First-principles data

Within DFT-r2SCAN, Pd6AuAl2 [Fmmm] is found to have an electric field gradient Vzz at Au of -4.59 ×10²¹ V/m², a (Vxx − Vyy)/Vzz at the Au site of 0.37, a magnitude of the Au quadrupole coupling constant of 60.7 MHz and a highest-frequency Au NQR line of 31.0 MHz.
Within r²SCAN+U, TlCr2OsO8 [Cmmm] is found to have an electric field gradient Vzz at Tl of -37.6 ×10²¹ V/m².
monoclinic FePd2Se6 [C2/m] was studied in r²SCAN+rVV10, where its electric field gradient Vzz at Fe equals -9.53 ×10²¹ V/m² and its (Vxx − Vyy)/Vzz at the Fe site equals 0.73.
Within DFT-r2SCAN, monoclinic Sr3PtAu3 [C2/m] is found to have an electric field gradient Vzz at Pt of 20.9 ×10²¹ V/m² and a (Vxx − Vyy)/Vzz at the Pt site of 0.33.
monoclinic Tl2Hg3Se4 [C2/c] was studied in r²SCAN+rVV10, where its electric field gradient Vzz at Tl equals 9.50 ×10²¹ V/m².
Within DFT-r2SCAN, tetragonal La2Pd4AuZn3 [P-4m2] is found to have an electric field gradient Vzz at Au of 0.02 ×10²¹ V/m².
monoclinic La2PdPtZn [P2_1/m] was studied in DFT-r2SCAN, where its electric field gradient Vzz at Pt equals 34.5 ×10²¹ V/m² and its (Vxx − Vyy)/Vzz at the Pt site equals 0.92.
tetragonal La2Ni3IrSn4 [P-4m2] was studied in DFT-r2SCAN, where its electric field gradient Vzz at Ir equals -9.95 ×10²¹ V/m² and its (Vxx − Vyy)/Vzz at the Ir site equals 0.00.
triclinic K2Au(HF2)F4 [P-1] was studied in DFT-r2SCAN, where its electric field gradient Vzz at Au equals -22.6 ×10²¹ V/m² and its (Vxx − Vyy)/Vzz at the Au site equals 0.18.
Within r²SCAN+rVV10, orthorhombic Na2AuBi [Cmcm] is found to have an electric field gradient Vzz at Au of -33.8 ×10²¹ V/m² and a (Vxx − Vyy)/Vzz at the Au site of 0.72.
Within DFT-r2SCAN, hexagonal SrIr3Si2 [P6/mmm] is found to have an electric field gradient Vzz at Ir of 11.6 ×10²¹ V/m² and a (Vxx − Vyy)/Vzz at the Ir site of 0.15.
ErPt2Si2 [I4/mmm] was studied in DFT-r2SCAN, where its electric field gradient Vzz at Pt equals -3.82 ×10²¹ V/m², its (Vxx − Vyy)/Vzz at the Pt site equals 0.00 and its electric field gradient Vzz at Si equals -0.15 ×10²¹ V/m².
Within DFT-r2SCAN, Ni5Rh6Pt [Cmmm] is found to have an electric field gradient Vzz at Pt of -5.82 ×10²¹ V/m² and a (Vxx − Vyy)/Vzz at the Pt site of 0.89.
Within DFT-r2SCAN, hexagonal Ca2TiIr3 [P6_3/mmc] is found to have an electric field gradient Vzz at Ir of 37.0 ×10²¹ V/m², a (Vxx − Vyy)/Vzz at the Ir site of 0.41, a magnitude of the Ir quadrupole coupling constant of 731 MHz and a highest-frequency Ir NQR line of 375 MHz.
PdPtSn2 [P21/m] was studied in DFT-r2SCAN, where its electric field gradient Vzz at Pt equals 13.2 ×10²¹ V/m² and its (Vxx − Vyy)/Vzz at the Pt site equals 0.46.
Within DFT-r2SCAN, orthorhombic perovskite calcium iridate is found to have an electric field gradient Vzz at Ir of 12.1 ×10²¹ V/m² and a (Vxx − Vyy)/Vzz at the Ir site of 0.57.
Within DFT-r2SCAN, Ni2AuTe3 [P-3m1] is found to have an electric field gradient Vzz at Au of -5.35 ×10²¹ V/m², a (Vxx − Vyy)/Vzz at the Au site of 0.00, a magnitude of the Au quadrupole coupling constant of 70.8 MHz and a highest-frequency Au NQR line of 35.4 MHz.
monoclinic Ca2AuSn2 [C2/m] was studied in DFT-r2SCAN, where its electric field gradient Vzz at Au equals 17.1 ×10²¹ V/m², its (Vxx − Vyy)/Vzz at the Au site equals 0.17, its magnitude of the Au quadrupole coupling constant equals 226 MHz and its highest-frequency Au NQR line equals 114 MHz.
hexagonal BaIr3Zn2 [P6/mmm] was studied in DFT-r2SCAN, where its electric field gradient Vzz at Ir equals -24.0 ×10²¹ V/m² and its (Vxx − Vyy)/Vzz at the Ir site equals 0.24.
PtGe2 [P-1] was studied in DFT-r2SCAN, where its electric field gradient Vzz at Pt equals -8.24 ×10²¹ V/m² and its (Vxx − Vyy)/Vzz at the Pt site equals 0.86.
Within DFT-r2SCAN, orthorhombic Ba3Ir2Ga3 [Cmcm] is found to have an electric field gradient Vzz at Ir of -11.6 ×10²¹ V/m², a (Vxx − Vyy)/Vzz at the Ir site of 0.53, a magnitude of the Ir quadrupole coupling constant of 230 MHz and a highest-frequency Ir NQR line of 120 MHz.
Within DFT-r2SCAN, MnRh5Pt2 [I4/mmm] is found to have an electric field gradient Vzz at Pt of 2.69 ×10²¹ V/m² and a (Vxx − Vyy)/Vzz at the Pt site of 0.06.
Ca2IrAuC [P4/mmm] was studied in DFT-r2SCAN, where its electric field gradient Vzz at Ir equals -92.8 ×10²¹ V/m² and its (Vxx − Vyy)/Vzz at the Ir site equals 0.00.
Within DFT-r2SCAN, tetragonal MnRh2Ir5 [I4/mmm] is found to have an electric field gradient Vzz at Rh of -0.22 ×10²¹ V/m².